BaN<sub>4</sub> [P-1]; DFT (r2SCAN); R at λ = 450 nm 31 %; R at λ = 550 nm 54 %; R at λ = 633 nm 54 %; R at λ = 650 nm 53 %
La<sub>3</sub>Mo<sub>2</sub>O<sub>10</sub> [P1]; r²SCAN+U shifted to the HSE06 gap; theoretical onset–gap separation (E<sub>onset</sub> − E<sub>gap</sub>) 0.12 eV; photon energy hν at the 10 per micron onset of direct absorption 3.89 eV; absorption coefficient at 589 nm from direct transitions 0.78 per μm; ideal PCE at 0.5 μm absorber thickness (direct transitions only) 12.8 %
CuMg<sub>6</sub>CoO<sub>8</sub> [P4/mmm]; r²SCAN+U; mean atomic volume 9.3 Å^3/atom
LiZn<sub>2</sub>ReN<sub>4</sub> [Pmn2<sub>1</sub>]; DFT (r2SCAN); VB1–VB2 splitting 0.30 eV